Computed values

r2SCAN on HSE06 geometries gives the V_N-V_Ga complex in gallium(III) nitride (charge -1, spin 1/2, about C1 symmetry, nucleus: Ga with 4 N at 1.92 to 1.96 Å, 1.92 Å from the atom with the most spin, the lower in isotropic coupling's size of 2 such) (remark: the isotropic part lacks core polarization; in a test radical the isotropic part was over 25% off the all-electron value) an A_iso(⁶⁹Ga) of -101 MHz and a Ga-69 dipolar hyperfine constant A_dip (A∥ = A_iso + 2A_dip) of 1.06 MHz.